Computed values

- BiSbSe2Te (#160): PET-OMAD-S+D3(BJ) (machine-learned potential) VRH shear modulus G 23.45 GPa, Hill Young's modulus EH 60.54 GPa, elastic stiffness coefficient c11 82.08 GPa, elastic stiffness coefficient c12 27.35 GPa, elastic stiffness coefficient c13 37.98 GPa, elastic stiffness coefficient c33 63.44 GPa
- Be3ZnS2Te2 (11-20) surface (#160), 3.8 Å thick layer: vdW-DF-cx calculated lowest direct bandgap 3.276 eV
- InAlSe3 (R32): DFT-PBE (remark: doubtful) VRH shear modulus G 23.51 GPa, Hill Young's modulus EH 62.84 GPa, elastic stiffness coefficient c11 103.2 GPa, elastic stiffness coefficient c12 56.75 GPa, elastic stiffness coefficient c13 38.82 GPa, elastic stiffness coefficient c33 103.7 GPa
- MnNiF4 (#65), neutral native F interstitial (F_i), calculated in a cell of 24 atoms: DFT-PBEsol (remark: doubtful) maximum local spin moment 4.343 μ_B